First-principles data

According to r2SCAN meta-GGA, rhombohedral Cd1 Li2 Ni5 Sn2 (space group R3m, #160) has a formation energy per atom of -0.1 eV atom⁻¹.